{"compound": "Rb2In2SiGe3O12", "space_group": "P1", "method": "r²SCAN", "density [g/cc]": 5.115, "average nearest-neighbor distance ⟨dNN⟩ [Å]": 1.855, "lattice parameter along the a axis [Å]": 5.620, "unit-cell parameter b [Å]": 7.032, "unit-cell parameter c [Å]": 7.113, "average of the 8 shortest interatomic distances from the Rb site [Å]": 2.825}
{"compound": "Sn4Ge2SeTe5", "space_group": "P3m1", "method": "r²SCAN", "VRH shear modulus G [GPa]": 19.71, "E_Hill [GPa]": 48.61, "c11 [GPa]": 78.11, "c12 [GPa]": 18.54, "c13 [GPa]": 19.20}
{"compound": "HfAgZn", "space_group": "P-6m2", "method": "HSE", "density of states N(E) averaged over approximately EF ± 0.2 eV [states/eV per atom]": 0.446, "Fermi velocity averaged over the Fermi surface [10⁵ m/s]": 5.587}
{"compound": "Mg7In", "space_group": "Fm-3m", "method": "DFT-LDA", "mean atomic volume [A^3/atom]": 21.7}